When hcp iridium (at 10 GPa) is calculated with TPSS, the electronic DOS in a window of about ±0.2 eV centered on the Fermi energy is 1.132 states/eV per atom.

We ran vdW-DF-C09 on Pd4GeGa in P-6m2 (on the lattice of Pd4GeSi) and found that its electronic DOS in a window of about ±0.2 eV centered on the Fermi energy is 0.432 states/eV per atom.

We ran DFT-LDA on WTi2Ge6 in No. 21 and found that its electronic DOS in a window of about ±0.2 eV centered on the Fermi energy is 0.322 states/eV per atom.

We ran GGA-PBEsol on La2MoSbSe2 in P-4m2 (at 3 GPa) and found that its electronic DOS in a window of about ±0.2 eV centered on the Fermi energy is 0.792 states/eV per atom.

When In4N3P in No. 156 is calculated with GGA-PBEsol, the electronic DOS in a window of about ±0.2 eV centered on the Fermi energy is 0.101 states/eV per atom.

When Sn4InCuAu2 in No. 10 is calculated with GGA-PBEsol, the electronic DOS in a window of about ±0.2 eV centered on the Fermi energy is 0.408 states/eV per atom.

We ran GGA-PBEsol on Ni5CoPdMn in No. 25 and found that its electronic DOS in a window of about ±0.2 eV centered on the Fermi energy is 1.371 states/eV per atom, its degree of spin polarisation around EF is -35.35 % and its maximum local spin moment is 3.022 Bohr magnetons.

When CsCl-type CdAu is calculated with r2SCAN+rVV10, the electronic DOS in a window of about ±0.2 eV centered on the Fermi energy is 0.235 states/eV per atom and the mean Fermi velocity ⟨vF⟩ is 15.80 10⁵ m/s.